Calculated properties

- palmierite-type V2Sr3O8: r2SCAN shear modulus 39 GPa, Young's modulus 102 GPa
- PaCmFe4 (P-3m1): r2SCAN density 11.83 g/cm³, energy above competing phases 43 meV/atom, cohesive energy 4.77 eV/atom, states at Fermi level 1.04 per eV per atom
- Mo2FeB2 (P-6m2): r2SCAN bulk modulus 218 GPa
- GaCr3 (Pm-3n): PBEsol bulk modulus 240 GPa
- Mn2Na2GeO5 (Pnma): HSE06 theoretical least direct gap 1.88 eV
- LiMgGeOsO6 (Pnn2): r2SCAN magnetic moment 0.00 μB/atom
- AgHf2O3(BO3) (P21/c): HSE06 theoretical least direct gap 3.30 eV, density 8.32 g/cm³
- ScSiO3 (Fd-3m): r2SCAN density 4.12 g/cm³, energy above competing phases 302 meV/atom, cohesive energy 6.46 eV/atom, states at Fermi level 0.05 per eV per atom
- AlScZn2S5 (R3m): optB86b-vdW magnetic moment 0.00 μB/atom
- RuBi2O7 (C2/c): r2SCAN+rVV10 volume 16.0 Å³/atom
- CrYO3 (R3c): r2SCAN+U largest altermagnetic splitting 0.13 eV, mean altermagnetic splitting 0.022 eV, lead of the best altermagnetic order over the best other 8.9 meV per magnetic atom
- TiW2Al (Fm-3m): r2SCAN largest atomic moment 0.19 μB, magnetisation 0.09 T, size of the spin polarisation at Fermi level 9 %
- ilmenite-type VMnO3 (P-1): r2SCANh magnetic moment 0.00 μB/atom
- Cu4BiO4 (C2/m): r2SCAN+rVV10 volume 13.4 Å³/atom
- Sn3Hf5Ba (P4/mmm): r2SCAN formation energy -0.30 eV/atom
- Cu2KCl4F (P-1): r2SCAN theoretical band gap 1.20 eV
- Ca2SiO4 (112) (I-42d): r2SCAN surface energy 1.25 J/m2
- ZrAl2NiN4 (R3m): r2SCAN volume 10.7 Å³/atom
- Mo2ZrN4 (Pbcm): r2SCAN volume 11.3 Å³/atom
- FeMnB (Cmcm): r2SCAN volume 9.8 Å³/atom
- HfCaGe2 (Pnma): r2SCAN density 6.45 g/cm³, energy above competing phases 133 meV/atom, cohesive energy 4.65 eV/atom, states at Fermi level 0.06 per eV per atom
- AlGe3N5 (Cc): r2SCAN formation energy -0.27 eV/atom
- CoNi2Zn (I4/mmm): r2SCAN density 8.95 g/cm³, energy above competing phases 79 meV/atom, cohesive energy 3.93 eV/atom, states at Fermi level 0.98 per eV per atom
- Rb3AgO4NF (P-6): r2SCAN theoretical band gap 0.82 eV